First-principles data

[r2SCAN+rVV10] AlCl3 on α-quartz SiO2(0001) with a surface F density of 9.7 nm⁻², molecular adsorption, coverage 0.70 nm⁻² (remark: not checked against measurements): ΔE_ads relative to ½ Al2Cl6(g) = 0.02 eV